Simulation summary

| compound | symmetry | system | method | remark | result |
|---|---|---|---|---|---|
| molybdenum phosphide | P-6m2 | vacancy-assisted Rh migration, replacing molybdenum, with a molybdenum-site vacancy as its partner | r²SCAN | - | q<sub>Bader</sub>(Rh) at the transition state -0.07 e; transition-state rhodium magnetic moment 0.01 Bohr magnetons; transition-state relaxation volume 3.9 Å3; minimum Rh-P distance at the transition state 2.44 angstrom; minimum Rh-Mo distance at the transition state 3.17 angstrom |
| tungsten mononitride | Pm-3m | Rh interstitial migration | r²SCAN | - | Q<sub>Bader</sub>(Rh), lowest-energy state 0.91 e; μ(Rh) in the lowest-energy state 0 Bohr magnetons; relaxation volume in the lowest-energy state 10.3 Å3; closest Rh-N contact in the lowest-energy structure 2.07 angstrom |
| TiAlN<sub>2</sub> | I4<sub>1</sub>/amd | Rh interstitial migration, chemically ordered alloy | r²SCAN | - | Q<sub>Bader</sub>(Rh), lowest-energy state -0.77 e; μ(Rh) in the lowest-energy state 0 Bohr magnetons; relaxation volume in the lowest-energy state 26.1 Å3; closest Rh-N contact in the lowest-energy structure 1.95 angstrom; closest Rh-Al contact in the lowest-energy structure 2.15 angstrom; closest Rh-Ti contact in the lowest-energy structure 2.36 angstrom |
| titanium monocarbide | Fm-3m | Rh at the Ti position | r²SCAN | - | Bader charge on Rh 0.59 e; μ(Rh) 0 Bohr magnetons; relaxation volume ΔV<sub>rel</sub> -0.6 Å3; shortest rhodium-carbon distance 2.19 angstrom |
| gallium(III) nitride | - | Rh at the Ga position, charge +2, atom: Rh with 4 N at 1.92 to 1.95 Å, part of the defect | r²SCAN | - | ground-state partial charge on rhodium from Bader analysis 1.15 e |
| amorphous As<sub>2</sub>Se<sub>3</sub> with one added Rh atom | - | charge state +1, averaged over the lowest-energy site in each cell | r²SCAN | a learned potential made the glass; the guest binds to a flaw of the glass in some cells | Bader charge of Rh 0.18 e; N↑ − N↓ 0.0 Bohr magnetons |